{"compound": "Sr4AgAu3Bi4", "space_group": "#215", "method": "HSE06 hybrid DFT", "enthalpy of formation [eV per atom]": -0.7}
{"compound": "Pt2Sn5", "space_group": "#166", "method": "optB86b-vdW", "remark": "doubtful: it includes the strain energy of another functional's geometry", "enthalpy of formation [eV per atom]": -0.4}
{"compound": "Sc5TiAs6", "space_group": "#12", "method": "BEEF-vdW", "remark": "doubtful: it includes the strain energy of another functional's geometry", "enthalpy of formation [eV per atom]": -1.2}
{"compound": "ScAgZn2", "space_group": "#216", "method": "DFT (PBEsol)", "enthalpy of formation [eV per atom]": -0.3}
{"compound": "Hf3VS2Se6", "space_group": "Cm", "method": "r²SCAN+D3(BJ)", "enthalpy of formation [eV per atom]": -1.4}
{"compound": "CeRuSn", "space_group": "#12", "method": "r2SCAN meta-GGA", "enthalpy of formation [eV per atom]": -0.7}
{"compound": "MgLaIrGe2", "space_group": "#119", "method": "SevenNet-0 (machine-learned potential)", "enthalpy of formation [eV per atom]": -0.7}
{"compound": "TiMoW4PtAl", "space_group": "#6", "method": "DFT (PBEsol)", "enthalpy of formation [eV per atom]": -0.2}
{"compound": "Hf4NbS10", "space_group": "#12", "method": "rev-vdW-DF2", "remark": "doubtful: it includes the strain energy of another functional's geometry", "enthalpy of formation [eV per atom]": -1.7}
{"compound": "Y6Rh5Pd", "space_group": "#65", "method": "r2SCAN meta-GGA", "enthalpy of formation [eV per atom]": -0.9}
{"compound": "ScSb3Se4Te2", "space_group": "Pm", "system": "sheet, 1 layer", "method": "r²SCAN+D3(BJ)", "enthalpy of formation [eV per atom]": -0.6}
{"compound": "ordered BaMg0.5Cd0.5", "space_group": "#123", "method": "r2SCAN meta-GGA", "enthalpy of formation [eV per atom]": -0.2}
{"compound": "CaLaYAg", "space_group": "#99", "method": "r2SCAN meta-GGA", "enthalpy of formation [eV per atom]": -0.1}
{"compound": "V2TiO5", "space_group": "Cmcm", "method": "DFT (PBEsol)", "enthalpy of formation [eV per atom]": -2.6}
{"compound": "HfNbCN", "space_group": "#156", "method": "DFT (PBEsol)", "enthalpy of formation [eV per atom]": -1.2}
{"compound": "Cs2K4IBr5", "space_group": "#65", "method": "DFT (PBEsol)", "enthalpy of formation [eV per atom]": -1.8}
{"compound": "Co2NiAl4", "space_group": "#160", "method": "r2SCAN meta-GGA", "enthalpy of formation [eV per atom]": -0.2}
{"compound": "Y2P2TeSe", "space_group": "#2", "method": "AM05", "remark": "doubtful: it includes the strain energy of another functional's geometry", "enthalpy of formation [eV per atom]": -1.3}
{"compound": "Zr3GeO8", "space_group": "#215", "method": "r2SCAN meta-GGA", "enthalpy of formation [eV per atom]": -3.3}
{"compound": "HfCu2In", "space_group": "#225", "method": "r²SCAN+SOC", "remark": "doubtful: it includes the strain energy of another functional's geometry", "enthalpy of formation [eV per atom]": -0.2}
{"compound": "dolerophanite (Cu2SO5)", "observed": "formation enthalpy -223.8 kcal/mol, or -1.213 eV/atom (single crystal, 298 K)", "method": "vdW-DF-C09", "remark": "doubtful: it includes the strain energy of another functional's geometry", "enthalpy of formation [eV per atom]": -1.0}
{"compound": "Ni3Cu2Ga", "space_group": "#164", "method": "HSE06 hybrid DFT", "remark": "doubtful: it includes the strain energy of another functional's geometry", "enthalpy of formation [eV per atom]": -0.1}
{"compound": "CsCl2", "space_group": "#139", "method": "DFT-LDA", "remark": "doubtful: it includes the strain energy of another functional's geometry", "enthalpy of formation [eV per atom]": -1.5}
{"compound": "MoNi2", "space_group": "#139", "method": "r2SCAN meta-GGA", "enthalpy of formation [eV per atom]": 0.0}